Relaxed structures from a DFT study of SiH2I2 adsorbed on θ-TaN(0001), with a full layer of NH in the places of the next N

They can include metastable forms and reference structures, such as a clean host or a free molecule. Learned potentials proposed many of the starting structures, and made any amorphous part.

A slab (H14I2N48SiTa48), relaxed in r2SCAN+rVV10 with the first 36 atoms held:
113
Lattice="10.1499 0 0 -5.0749 8.79 0 0 0 32" pbc="T T F"
Ta 0 0 5
Ta 5.075 0 5
Ta 2.537 1.465 5
Ta 7.612 1.465 5
Ta 0 2.93 5
Ta 5.075 2.93 5
Ta -2.537 4.395 5
Ta 2.537 4.395 5
Ta 0 5.86 5
Ta 5.075 5.86 5
Ta -2.537 7.325 5
Ta 2.537 7.325 5
N 3.383 0 6.44
N 8.458 0 6.44
N 0.846 1.465 6.44
N 5.921 1.465 6.44
N -1.692 2.93 6.44
N 3.383 2.93 6.44
N 0.846 4.395 6.44
N 5.921 4.395 6.44
N -1.692 5.86 6.44
N 3.383 5.86 6.44
N -4.229 7.325 6.44
N 0.846 7.325 6.44
Ta 0 0 7.88
Ta 5.075 0 7.88
Ta 2.537 1.465 7.88
Ta 7.612 1.465 7.88
Ta 0 2.93 7.88
Ta 5.075 2.93 7.88
Ta -2.537 4.395 7.88
Ta 2.537 4.395 7.88
Ta 0 5.86 7.88
Ta 5.075 5.86 7.88
Ta -2.537 7.325 7.88
Ta 2.537 7.325 7.88
N 3.383 -0.001 9.313
N 8.458 0 9.313
N 0.845 1.465 9.313
N 5.92 1.464 9.313
N -1.692 2.929 9.313
N 3.383 2.929 9.313
N 0.846 4.394 9.313
N 5.921 4.395 9.313
N -1.692 5.859 9.313
N 3.383 5.859 9.313
N -4.229 7.325 9.313
N 0.845 7.324 9.313
Ta 2.536 1.463 10.77
Ta 7.611 1.464 10.771
Ta -0.001 2.929 10.771
Ta 5.074 2.928 10.77
Ta 2.537 4.393 10.77
Ta 7.612 4.394 10.771
Ta -0.001 5.858 10.77
Ta 5.074 5.859 10.77
Ta -2.539 7.323 10.77
Ta 2.537 7.324 10.77
Ta -0.001 8.788 10.77
Ta 5.074 8.789 10.77
N 0.845 1.464 12.175
N 5.92 1.463 12.175
N 3.383 2.929 12.175
N 8.457 2.93 12.177
N 0.847 4.394 12.175
N 5.921 4.394 12.176
N -1.692 5.859 12.176
N 3.383 5.859 12.175
N 0.845 7.324 12.174
N 5.92 7.325 12.175
N -1.693 8.789 12.175
N 3.382 8.789 12.175
Ta 10.147 0 13.638
Ta 2.535 1.463 13.638
Ta 7.61 1.463 13.639
Ta -0.001 2.93 13.639
Ta 5.074 2.926 13.634
Ta -2.538 4.394 13.645
Ta 2.538 4.393 13.639
Ta 0 5.856 13.636
Ta 5.075 5.859 13.636
Ta -2.541 7.323 13.637
Ta 2.536 7.323 13.636
Ta -0.002 8.787 13.638
N 3.385 0.002 14.868
N 8.459 0 14.872
N 0.846 1.466 14.873
N 5.92 1.464 14.872
N -1.69 2.927 14.876
N 3.385 2.931 14.872
N 0.848 4.397 14.873
N 5.917 4.393 14.867
N -1.687 5.865 14.871
N 3.383 5.862 14.868
N -4.231 7.328 14.871
N 0.845 7.325 14.871
H 3.39 -0.001 15.88
H 0.852 1.463 15.885
H 5.914 1.473 15.884
H -1.673 2.907 15.888
H 3.396 2.931 15.884
H 0.856 4.409 15.885
H 5.864 4.378 15.876
H -1.653 5.911 15.881
H 3.393 5.876 15.879
H -4.229 7.344 15.883
H 0.85 7.332 15.883
H 3.39 8.788 15.884
H 7.545 4.42 17.331
I -2.375 7.404 18.549
I 4.595 4.907 18.558
Si 7.034 5.077 18.554
H 7.538 4.437 19.787

A slab (H14I2N48SiTa48), relaxed in r2SCAN+rVV10 with the first 36 atoms held:
113
Lattice="10.1499 0 0 -5.0749 8.79 0 0 0 32" pbc="T T F"
Ta 0 0 5
Ta 5.075 0 5
Ta 2.537 1.465 5
Ta 7.612 1.465 5
Ta 0 2.93 5
Ta 5.075 2.93 5
Ta -2.537 4.395 5
Ta 2.537 4.395 5
Ta 0 5.86 5
Ta 5.075 5.86 5
Ta -2.537 7.325 5
Ta 2.537 7.325 5
N 3.383 0 6.44
N 8.458 0 6.44
N 0.846 1.465 6.44
N 5.921 1.465 6.44
N -1.692 2.93 6.44
N 3.383 2.93 6.44
N 0.846 4.395 6.44
N 5.921 4.395 6.44
N -1.692 5.86 6.44
N 3.383 5.86 6.44
N -4.229 7.325 6.44
N 0.846 7.325 6.44
Ta 0 0 7.88
Ta 5.075 0 7.88
Ta 2.537 1.465 7.88
Ta 7.612 1.465 7.88
Ta 0 2.93 7.88
Ta 5.075 2.93 7.88
Ta -2.537 4.395 7.88
Ta 2.537 4.395 7.88
Ta 0 5.86 7.88
Ta 5.075 5.86 7.88
Ta -2.537 7.325 7.88
Ta 2.537 7.325 7.88
N 3.383 -0.001 9.313
N 8.458 0 9.312
N 0.845 1.465 9.313
N 5.92 1.465 9.313
N -1.692 2.93 9.313
N 3.383 2.929 9.313
N 0.845 4.394 9.313
N 5.92 4.394 9.313
N -1.692 5.859 9.313
N 3.383 5.859 9.313
N -4.229 7.324 9.313
N 0.845 7.324 9.313
Ta 2.537 1.464 10.77
Ta 7.612 1.464 10.77
Ta -0.001 2.929 10.771
Ta 5.074 2.929 10.771
Ta 2.537 4.393 10.77
Ta 7.611 4.394 10.77
Ta -0.001 5.858 10.77
Ta 5.074 5.858 10.77
Ta -2.538 7.324 10.77
Ta 2.536 7.323 10.769
Ta -0.001 8.789 10.77
Ta 5.074 8.789 10.769
N 0.846 1.464 12.175
N 5.921 1.464 12.176
N 3.383 2.929 12.175
N 8.458 2.929 12.175
N 0.845 4.394 12.176
N 5.92 4.395 12.176
N -1.692 5.86 12.175
N 3.383 5.859 12.175
N 0.845 7.324 12.175
N 5.919 7.324 12.175
N -1.692 8.789 12.175
N 3.382 8.789 12.174
Ta 2.538 1.463 13.636
Ta 7.612 1.464 13.639
Ta -0.001 2.928 13.641
Ta 5.074 2.928 13.639
Ta 2.536 4.392 13.638
Ta 7.611 4.395 13.637
Ta -0.001 5.857 13.639
Ta 5.074 5.858 13.641
Ta -2.539 7.323 13.637
Ta 2.535 7.322 13.633
Ta -0.001 8.789 13.639
Ta 5.072 8.789 13.635
N 3.383 0.001 14.871
N 0.85 1.465 14.868
N 5.922 1.465 14.874
N -1.692 2.933 14.874
N 3.384 2.93 14.872
N 0.847 4.396 14.874
N 5.924 4.394 14.874
N -1.692 5.861 14.872
N 3.38 5.861 14.868
N -4.228 7.33 14.868
N 0.846 7.326 14.871
N 3.381 8.787 14.865
H 3.383 0.006 15.883
H 0.869 1.456 15.879
H 5.929 1.466 15.886
H 3.382 2.934 15.884
H -1.706 2.956 15.886
H 0.855 4.404 15.886
H 5.944 4.385 15.886
H -1.692 5.872 15.884
H 3.371 5.879 15.879
H -4.223 7.348 15.88
H 0.856 7.332 15.883
H 3.383 8.779 15.876
I 9.4 1.187 18.414
I 5.05 6.001 18.402
Si 4.705 7.988 19.778
H 3.515 7.769 20.624
H -4.234 8.207 20.593

A slab (H14I2N48SiTa48), relaxed in r2SCAN+rVV10 with the first 36 atoms held:
113
Lattice="10.1499 0 0 -5.0749 8.79 0 0 0 32" pbc="T T F"
Ta 0 0 5
Ta 5.075 0 5
Ta 2.537 1.465 5
Ta 7.612 1.465 5
Ta 0 2.93 5
Ta 5.075 2.93 5
Ta -2.537 4.395 5
Ta 2.537 4.395 5
Ta 0 5.86 5
Ta 5.075 5.86 5
Ta -2.537 7.325 5
Ta 2.537 7.325 5
N 3.383 0 6.44
N 8.458 0 6.44
N 0.846 1.465 6.44
N 5.921 1.465 6.44
N -1.692 2.93 6.44
N 3.383 2.93 6.44
N 0.846 4.395 6.44
N 5.921 4.395 6.44
N -1.692 5.86 6.44
N 3.383 5.86 6.44
N -4.229 7.325 6.44
N 0.846 7.325 6.44
Ta 0 0 7.88
Ta 5.075 0 7.88
Ta 2.537 1.465 7.88
Ta 7.612 1.465 7.88
Ta 0 2.93 7.88
Ta 5.075 2.93 7.88
Ta -2.537 4.395 7.88
Ta 2.537 4.395 7.88
Ta 0 5.86 7.88
Ta 5.075 5.86 7.88
Ta -2.537 7.325 7.88
Ta 2.537 7.325 7.88
N 8.459 0.001 9.31
N 0.845 1.467 9.314
N 5.92 1.464 9.313
N -1.692 2.93 9.314
N 3.384 2.929 9.312
N 0.845 4.395 9.315
N 5.922 4.394 9.313
N -1.693 5.86 9.314
N 3.385 5.858 9.311
N -4.228 7.325 9.314
N 0.843 7.323 9.313
N -1.693 8.789 9.315
Ta 0.001 0.002 10.768
Ta 2.535 1.465 10.77
Ta 7.609 1.463 10.768
Ta -0.002 2.933 10.77
Ta 5.075 2.926 10.77
Ta -2.537 4.396 10.769
Ta 2.538 4.395 10.768
Ta -0.004 5.858 10.774
Ta 5.079 5.859 10.767
Ta -2.538 7.324 10.776
Ta 2.536 7.322 10.761
Ta -0.004 8.785 10.771
N 0.839 1.473 12.173
N 5.917 1.453 12.178
N 3.388 2.932 12.174
N 8.451 2.929 12.179
N 0.846 4.404 12.184
N 5.926 4.389 12.176
N -1.693 5.864 12.183
N 3.392 5.859 12.163
N -4.226 7.328 12.181
N 0.841 7.314 12.174
N -1.697 8.786 12.182
N 3.381 8.787 12.164
Ta -0.001 0.012 13.638
Ta 2.527 1.473 13.633
Ta 7.606 1.459 13.639
Ta -0.011 2.948 13.646
Ta 5.085 2.92 13.642
Ta 2.547 4.402 13.637
Ta 7.616 4.375 13.632
Ta 5.1 5.853 13.639
Ta 2.536 7.31 13.61
Ta -0.009 5.849 13.662
Ta -2.545 7.333 13.664
Ta -0.014 8.766 13.65
N 3.392 5.869 14.838
N 3.38 8.779 14.836
N 3.368 0.037 14.866
N 0.847 1.472 14.864
N 5.925 1.454 14.871
N 3.39 2.931 14.864
N 8.459 2.92 14.876
N 0.87 4.388 14.87
N 5.922 4.389 14.88
N 0.863 7.328 14.867
N 5.894 7.338 14.868
N -1.692 5.942 15.153
H -2.445 5.276 15.473
H 3.38 0.124 15.874
H 0.834 1.442 15.877
H 5.96 1.42 15.884
H 8.447 2.848 15.887
H 3.385 2.958 15.876
H 0.949 4.387 15.88
H 5.82 4.385 15.89
H 3.338 6.006 15.857
H 5.808 7.332 15.881
H 1.168 7.396 15.851
H 3.328 8.652 15.857
Si -1.145 6.293 16.797
H -0.7 7.67 17.029
H -0.168 5.298 17.272
I 2.651 7.358 17.971
I -3.163 5.993 18.206

A slab (H14I2N48SiTa48), relaxed in rev-vdW-DF2 with the first 36 atoms held:
113
Lattice="10.1844 0 0 -5.0922 8.8199 0 0 0 32.1088" pbc="T T F"
Ta 0 0 5.017
Ta 5.092 0 5.017
Ta 2.546 1.47 5.017
Ta 7.638 1.47 5.017
Ta 0 2.94 5.017
Ta 5.092 2.94 5.017
Ta -2.546 4.41 5.017
Ta 2.546 4.41 5.017
Ta 0 5.88 5.017
Ta 5.092 5.88 5.017
Ta -2.546 7.35 5.017
Ta 2.546 7.35 5.017
N 3.394 0 6.462
N 8.487 0 6.462
N 0.849 1.47 6.462
N 5.941 1.47 6.462
N -1.698 2.94 6.462
N 3.395 2.94 6.462
N 0.849 4.41 6.462
N 5.941 4.41 6.462
N -1.698 5.88 6.462
N 3.394 5.88 6.462
N -4.243 7.35 6.462
N 0.849 7.35 6.462
Ta 0 0 7.907
Ta 5.092 0 7.907
Ta 2.546 1.47 7.907
Ta 7.638 1.47 7.907
Ta 0 2.94 7.907
Ta 5.092 2.94 7.907
Ta -2.546 4.41 7.907
Ta 2.546 4.41 7.907
Ta 0 5.88 7.907
Ta 5.092 5.88 7.907
Ta -2.546 7.35 7.907
Ta 2.546 7.35 7.907
N 3.394 0 9.345
N 8.487 0 9.345
N 0.849 1.47 9.345
N 5.941 1.47 9.344
N -1.698 2.94 9.345
N 3.394 2.94 9.345
N 0.849 4.41 9.345
N 5.941 4.41 9.345
N -1.698 5.88 9.345
N 3.395 5.88 9.345
N -4.243 7.35 9.345
N 0.848 7.349 9.345
Ta 10.184 -0.001 10.806
Ta 2.546 1.469 10.806
Ta 7.638 1.469 10.806
Ta -0.001 2.939 10.806
Ta 5.092 2.939 10.806
Ta -2.547 4.409 10.807
Ta 2.546 4.409 10.806
Ta -0.001 5.879 10.807
Ta 5.092 5.879 10.806
Ta -2.547 7.349 10.807
Ta 2.545 7.349 10.806
Ta -0.001 8.818 10.806
N 3.394 0 12.216
N 8.487 0 12.215
N 0.849 1.47 12.215
N 5.94 1.469 12.215
N -1.698 2.94 12.216
N 3.395 2.94 12.215
N 0.849 4.41 12.215
N 5.941 4.41 12.216
N -1.698 5.879 12.217
N 3.395 5.88 12.215
N 0.849 7.349 12.215
N -4.244 7.351 12.216
Ta -0.001 0 13.684
Ta 2.546 1.468 13.683
Ta 7.637 1.469 13.68
Ta 0.001 2.94 13.678
Ta 5.092 2.938 13.681
Ta 2.546 4.409 13.682
Ta 7.637 4.41 13.687
Ta -0.001 5.878 13.684
Ta 5.092 5.88 13.682
Ta -2.548 7.348 13.684
Ta 2.545 7.349 13.682
Ta -0.001 8.817 13.681
N 3.395 0.001 14.924
N 8.487 0.001 14.921
N 0.849 1.473 14.921
N 5.941 1.468 14.918
N -1.694 2.939 14.916
N 3.394 2.942 14.921
N 0.85 4.41 14.923
N 5.937 4.412 14.922
N -1.695 5.884 14.926
N 3.396 5.88 14.923
N -4.243 7.352 14.924
N 0.85 7.351 14.923
H 3.402 0.01 15.945
H 8.482 0.013 15.942
H 0.85 1.487 15.943
H 5.934 1.468 15.94
H -1.649 2.91 15.935
H 3.404 2.952 15.942
H 0.858 4.408 15.945
H 5.901 4.417 15.942
H -1.682 5.908 15.948
H 3.396 5.885 15.945
H -4.245 7.358 15.946
H 0.856 7.362 15.945
H -2.508 4.407 17.478
I 9.088 1.718 18.642
I 5.14 2.733 18.629
Si 7.455 3.559 18.681
H 7.646 4.313 19.947

A slab (H14I2N48SiTa48), relaxed in vdW-DF2 with the first 36 atoms held:
113
Lattice="10.427 0 0 -5.2135 9.03 0 0 0 32.8736" pbc="T T F"
Ta 0 0 5.137
Ta 5.214 0 5.137
Ta 2.606 1.505 5.137
Ta 7.82 1.505 5.137
Ta 0 3.01 5.137
Ta 5.214 3.01 5.137
Ta -2.606 4.515 5.137
Ta 2.606 4.515 5.137
Ta 0 6.02 5.137
Ta 5.213 6.02 5.137
Ta -2.606 7.525 5.137
Ta 2.606 7.525 5.137
N 3.475 0 6.616
N 8.689 0 6.616
N 0.869 1.505 6.616
N 6.083 1.505 6.616
N -1.738 3.01 6.616
N 3.475 3.01 6.616
N 0.869 4.515 6.616
N 6.083 4.515 6.616
N -1.738 6.02 6.616
N 3.475 6.02 6.616
N -4.345 7.525 6.616
N 0.869 7.525 6.616
Ta 0 0 8.095
Ta 5.214 0 8.095
Ta 2.606 1.505 8.095
Ta 7.82 1.505 8.095
Ta 0 3.01 8.095
Ta 5.214 3.01 8.095
Ta -2.606 4.515 8.095
Ta 2.606 4.515 8.095
Ta 0 6.02 8.095
Ta 5.213 6.02 8.095
Ta -2.606 7.525 8.095
Ta 2.606 7.525 8.095
N 3.475 -0.001 9.566
N 8.689 -0.001 9.566
N 0.869 1.504 9.566
N 6.082 1.504 9.566
N -1.738 3.01 9.566
N 3.475 3.009 9.566
N 0.869 4.515 9.566
N 6.082 4.515 9.566
N -1.738 6.02 9.566
N 3.475 6.019 9.566
N -4.345 7.525 9.566
N 0.869 7.524 9.566
Ta 10.426 -0.001 11.065
Ta 2.606 1.504 11.065
Ta 7.82 1.504 11.064
Ta -0.001 3.009 11.064
Ta 5.213 3.009 11.064
Ta 2.606 4.514 11.065
Ta 7.819 4.514 11.065
Ta -0.001 6.019 11.065
Ta 5.213 6.019 11.065
Ta -2.608 7.524 11.066
Ta 2.606 7.524 11.065
Ta -0.001 9.028 11.065
N 3.475 -0.001 12.507
N 8.688 -0.001 12.507
N 0.869 1.504 12.506
N 6.082 1.504 12.506
N -1.738 3.01 12.506
N 3.476 3.009 12.506
N 0.869 4.514 12.506
N 6.082 4.514 12.507
N -1.739 6.019 12.507
N 3.475 6.019 12.507
N -4.345 7.525 12.507
N 0.869 7.524 12.507
Ta 10.426 0 14.012
Ta 2.607 1.503 14.011
Ta 7.819 1.504 14.008
Ta 0 3.009 14.006
Ta 5.213 3.008 14.009
Ta 2.607 4.514 14.011
Ta 7.818 4.514 14.013
Ta -0.001 6.018 14.013
Ta 5.213 6.02 14.01
Ta -2.608 7.523 14.013
Ta 2.606 7.523 14.011
Ta -0.002 9.027 14.01
N 3.476 0.001 15.262
N 8.689 0 15.259
N 0.869 1.507 15.259
N 6.083 1.503 15.256
N -1.736 3.01 15.253
N 3.475 3.011 15.259
N 0.87 4.515 15.261
N 6.08 4.517 15.259
N -1.737 6.022 15.264
N 3.477 6.02 15.261
N -4.345 7.526 15.262
N 0.87 7.526 15.261
H 3.481 0.007 16.279
H 8.684 0.009 16.276
H 0.869 1.519 16.277
H 6.075 1.501 16.273
H -1.699 2.99 16.267
H 3.482 3.019 16.276
H 0.876 4.511 16.278
H 6.053 4.522 16.275
H -1.731 6.033 16.282
H 3.477 6.023 16.278
H -4.347 7.53 16.28
H 0.874 7.534 16.279
H -2.506 4.533 18.023
I 5.313 2.828 19.047
I 9.339 1.76 19.059
Si 7.679 3.634 19.169
H 7.861 4.326 20.458

A slab (H14I2N48SiTa48), relaxed in rev-vdW-DF2 with the first 36 atoms held:
113
Lattice="10.1844 0 0 -5.0922 8.8199 0 0 0 32.1088" pbc="T T F"
Ta 0 0 5.017
Ta 5.092 0 5.017
Ta 2.546 1.47 5.017
Ta 7.638 1.47 5.017
Ta 0 2.94 5.017
Ta 5.092 2.94 5.017
Ta -2.546 4.41 5.017
Ta 2.546 4.41 5.017
Ta 0 5.88 5.017
Ta 5.092 5.88 5.017
Ta -2.546 7.35 5.017
Ta 2.546 7.35 5.017
N 3.394 0 6.462
N 8.487 0 6.462
N 0.849 1.47 6.462
N 5.941 1.47 6.462
N -1.698 2.94 6.462
N 3.395 2.94 6.462
N 0.849 4.41 6.462
N 5.941 4.41 6.462
N -1.698 5.88 6.462
N 3.394 5.88 6.462
N -4.243 7.35 6.462
N 0.849 7.35 6.462
Ta 0 0 7.907
Ta 5.092 0 7.907
Ta 2.546 1.47 7.907
Ta 7.638 1.47 7.907
Ta 0 2.94 7.907
Ta 5.092 2.94 7.907
Ta -2.546 4.41 7.907
Ta 2.546 4.41 7.907
Ta 0 5.88 7.907
Ta 5.092 5.88 7.907
Ta -2.546 7.35 7.907
Ta 2.546 7.35 7.907
N 8.488 0.001 9.342
N 0.849 1.472 9.345
N 5.94 1.469 9.345
N -1.697 2.941 9.345
N 3.395 2.94 9.344
N 0.847 4.41 9.346
N 5.942 4.409 9.345
N -1.698 5.881 9.346
N 3.396 5.878 9.343
N 0.846 7.348 9.344
N -4.242 7.35 9.346
N -1.699 8.819 9.346
Ta 0.001 0.002 10.805
Ta 2.544 1.47 10.806
Ta 7.635 1.468 10.804
Ta -0.002 2.943 10.806
Ta 5.092 2.937 10.806
Ta -2.545 4.412 10.805
Ta 2.547 4.41 10.805
Ta -0.004 5.879 10.811
Ta 5.096 5.88 10.803
Ta -2.546 7.349 10.812
Ta 2.545 7.348 10.798
Ta -0.004 8.816 10.807
N 0.842 1.478 12.213
N 5.937 1.46 12.218
N 3.4 2.943 12.214
N 8.48 2.94 12.219
N 0.849 4.42 12.226
N 5.947 4.406 12.217
N -1.698 5.884 12.224
N 3.404 5.879 12.204
N 0.844 7.34 12.215
N -4.239 7.353 12.221
N -1.702 8.817 12.223
N 3.393 8.819 12.204
Ta -0.002 0.009 13.682
Ta 2.538 1.479 13.677
Ta 7.633 1.464 13.682
Ta 5.101 2.933 13.686
Ta -0.009 2.953 13.689
Ta 2.554 4.417 13.682
Ta 7.642 4.391 13.676
Ta -0.008 5.87 13.708
Ta 5.112 5.877 13.684
Ta 2.546 7.338 13.653
Ta -2.552 7.359 13.708
Ta -0.01 8.801 13.693
N 3.38 0.037 14.917
N 0.85 1.477 14.916
N 5.944 1.462 14.922
N 3.401 2.941 14.915
N 8.487 2.932 14.927
N 0.87 4.402 14.922
N 5.943 4.406 14.932
N 3.402 5.888 14.893
N 0.865 7.353 14.919
N 5.92 7.363 14.921
N 3.392 8.811 14.888
N -1.696 5.964 15.199
H -2.455 5.286 15.521
H 3.389 0.119 15.934
H 0.838 1.45 15.938
H 5.979 1.431 15.944
H 8.473 2.864 15.948
H 3.398 2.965 15.937
H 0.939 4.398 15.942
H 3.347 6.023 15.921
H 1.166 7.426 15.915
H 5.849 7.357 15.944
H 3.339 8.693 15.92
H 5.849 4.398 15.952
Si -1.143 6.314 16.854
H -0.722 7.708 17.093
H -0.144 5.325 17.326
I 2.639 7.441 18.036
I -3.171 5.966 18.266

A slab (H14I2N48SiTa48), relaxed in vdW-DF2 with the first 36 atoms held:
113
Lattice="10.427 0 0 -5.2135 9.03 0 0 0 32.8736" pbc="T T F"
Ta 0 0 5.137
Ta 5.214 0 5.137
Ta 2.606 1.505 5.137
Ta 7.82 1.505 5.137
Ta 0 3.01 5.137
Ta 5.214 3.01 5.137
Ta -2.606 4.515 5.137
Ta 2.606 4.515 5.137
Ta 0 6.02 5.137
Ta 5.213 6.02 5.137
Ta -2.606 7.525 5.137
Ta 2.606 7.525 5.137
N 3.475 0 6.616
N 8.689 0 6.616
N 0.869 1.505 6.616
N 6.083 1.505 6.616
N -1.738 3.01 6.616
N 3.475 3.01 6.616
N 0.869 4.515 6.616
N 6.083 4.515 6.616
N -1.738 6.02 6.616
N 3.475 6.02 6.616
N -4.345 7.525 6.616
N 0.869 7.525 6.616
Ta 0 0 8.095
Ta 5.214 0 8.095
Ta 2.606 1.505 8.095
Ta 7.82 1.505 8.095
Ta 0 3.01 8.095
Ta 5.214 3.01 8.095
Ta -2.606 4.515 8.095
Ta 2.606 4.515 8.095
Ta 0 6.02 8.095
Ta 5.213 6.02 8.095
Ta -2.606 7.525 8.095
Ta 2.606 7.525 8.095
N 8.69 0 9.563
N 0.869 1.506 9.567
N 6.082 1.504 9.566
N -1.738 3.01 9.567
N 3.475 3.009 9.565
N 0.868 4.515 9.568
N 6.083 4.514 9.566
N -1.738 6.02 9.568
N 3.477 6.018 9.564
N -4.343 7.525 9.568
N 0.866 7.523 9.566
N -1.739 9.028 9.568
Ta 0.001 0.002 11.063
Ta 2.605 1.504 11.065
Ta 7.818 1.503 11.061
Ta -0.001 3.013 11.065
Ta 5.213 3.007 11.064
Ta -2.605 4.517 11.063
Ta 2.607 4.515 11.064
Ta -0.004 6.019 11.072
Ta 5.218 6.02 11.061
Ta -2.606 7.523 11.073
Ta 2.606 7.522 11.056
Ta -0.004 9.025 11.065
N 0.862 1.513 12.505
N 6.078 1.494 12.507
N 3.478 3.011 12.505
N 8.683 3.01 12.509
N 0.867 4.524 12.519
N 6.087 4.51 12.506
N -1.738 6.023 12.514
N 3.485 6.018 12.495
N -4.338 7.527 12.514
N 0.864 7.516 12.506
N -1.744 9.025 12.515
N 3.475 9.029 12.495
Ta 0.001 0.01 14.01
Ta 2.596 1.511 14.005
Ta 7.813 1.499 14.008
Ta -0.013 3.029 14.019
Ta 5.221 3 14.011
Ta 2.614 4.522 14.011
Ta 7.818 4.489 13.999
Ta -0.01 6.011 14.043
Ta 5.241 6.015 14.011
Ta -2.609 7.529 14.048
Ta 2.608 7.511 13.979
Ta -0.012 9.008 14.018
N 3.485 6.026 15.227
N 0.897 7.534 15.249
N 3.474 9.023 15.223
N 3.464 0.041 15.257
N 0.868 1.512 15.253
N 6.084 1.495 15.255
N 3.48 3.012 15.251
N 8.686 2.997 15.266
N 0.892 4.508 15.265
N 6.079 4.505 15.264
N 6.057 7.539 15.259
N -1.717 6.131 15.621
H -2.406 5.393 15.897
H 3.448 6.125 16.25
H 1.129 7.605 16.247
H 3.437 8.933 16.247
H 3.48 0.127 16.269
H 0.86 1.49 16.271
H 6.109 1.474 16.273
H 8.675 2.926 16.281
H 3.476 3.03 16.268
H 0.951 4.492 16.28
H 5.998 4.497 16.28
H 5.983 7.534 16.276
Si -1.23 6.476 17.316
H -0.746 7.845 17.51
H -0.265 5.468 17.786
I 2.755 7.573 18.512
I -3.31 6.219 18.729
